Computed values

We ran r2SCAN on Mg5RhAu4 (P4/mmm) and found that its Bader volume averaged over Mg sites is 5.5 Å3, its Bader volume averaged over Rh sites is 26.1 Å3 and its Bader volume averaged over Au sites is 28.7 Å3.

When Nb2V4Zn3C3 (C2/c) is calculated with r2SCAN, the Bader volume averaged over Nb sites is 14.9 Å3, the Bader volume averaged over V sites is 9.5 Å3, the Bader volume averaged over Zn sites is 16.0 Å3 and the Bader volume averaged over C sites is 10.6 Å3.